Simulation summary

reaction Rh(acac)(cod)* → Rh(cod)* + acac* on Rh(211) precovered with 5.6 CH3 per nm², 1.78 nm² cell, acac: acetylacetonate, cod: 1,5-cyclooctadiene by harmonic transition-state theory on RPBE//rev-vdW-DF2 (remark: the barrier may be too high, as the path starts above the reactants' lowest state; DFT didn't follow the whole path; may be too fast, as any rise to the separated fragments isn't counted) => log10 of the reactive sticking probability at 300 °C, assuming no blocking by the layer -39.2